Simulation summary

Calculations on post-perovskite MgGeO3 with HSE06 yield a density of 5.309 g/cm³, a mean distance to the nearest neighbour of 1.924 Å, a lattice constant a of 2.805 Å, a lattice constant b of 9.337 Å, a lattice constant c of 6.923 Å and a mean distance from Ge to its 6 nearest neighbours of 1.900 Å. When MgGeO3 (ilmenite, R-3) is measured, the density is 4.97 g/cm³. Calculations on BiTeI (space group C2/m) with r2SCAN+D3(BJ) yield a density of 6.833 g/cm³, a mean distance to the nearest neighbour of 3.053 Å, a lattice constant a of 13.98 Å, a lattice constant b of 4.306 Å, a lattice constant c of 9.429 Å and a β of the conventional cell of 127.4 °. Measurements on BiTeI (P3m1) find a density of 6.91 g/cm³.